DFT results

formula, symmetry, case, method, remark, "relaxation volume for q = +3, E_F at the VBM [Å^3]", defect relaxation volume in charge state +3 at E_F = E_CBM [Å^3]
HfZrO4, Pc, "Al on Zr's site next to N on O's site, an ordered alloy, in its lowest form at each charge", DD-r2SCAN, not checked against measurements, 1.2, 7.7